Computed values

Task: estimate the an optimally tuned hybrid (PBE-based) result for Cs2 Sn1 Te4 Zn1 (I-42m).
Answer: tuned share of exact exchange at short range 34.0 % and spread of the Wannier function that it's tuned on 3.38 Å²

Task: estimate the r2SCAN result for Se4 Sn1 Tl2 (Ama2).
Answer: net moment 0.00 μB per atom